Simulation summary

LaMg2SbO6 (No. 146) / LAK / hole effective mass (harmonic mean over directions) 2.547 m0
Hg2Cd3S5 (No. 44) / r2SCAN meta-GGA / hole effective mass (harmonic mean over directions) 0.244 m0
ZnSe (No. 160) / MS2 / hole effective mass (harmonic mean over directions) 0.316 m0 [observed: ZnSe (F-43m): hole mass = 0.6 m_e (density-of-states)]
sanmartinite (WZnO4), +2% isotropic strain within the (010) plane / r2SCAN meta-GGA (remark: doubtful) / hole effective mass (harmonic mean over directions) 1.619 m0